Formula	System	Functional	Remark	Result
(001) facet of monoclinic-phase HfO2, fluorinated to 7.6 bridging F per nm²	Hf atom (bonded to 4 Cl, and to O and F of the surface) of intact adsorbed HfCl4, adsorbate coverage of 0.95 per nm²	HSE06 ΔSCF on r2SCAN+rVV10 geometries	not checked against measurements; one of several forms of this termination; the surface is metastable, as it has a lower form; less sure for a transition metal in a compound	core-level Hf 4f7/2 binding-energy shift (relative to Hf bonded to 4 Cl in gaseous HfCl4) -1.19 eV
(101)-oriented α-cristobalite SiO2 with a single-silanol surface concentration of 4.9 × 10¹⁴ cm⁻²	Hf atom (in C7H12HfNO; bonded to O, N and 5 C, and to O of the surface) of the adsorbed product of the step O-Hf(C5H5)(NMe2)2* + H2O → O-Hf(C5H5)(NMe2)(OH)* + HNMe2 (earlier: HfCp(NMe2)3 binds at O-H and loses NMe2 as HNMe2), adsorbate coverage of 0.61 per nm²	PBEsol ΔSCF on r2SCAN+rVV10 geometries	not checked against measurements; the product may have lower forms; less sure for a transition metal in a compound	core-level Hf 4f7/2 binding-energy shift (relative to Hf bonded to 3 N and 5 C in gaseous HfCp(NMe2)3) 1.29 eV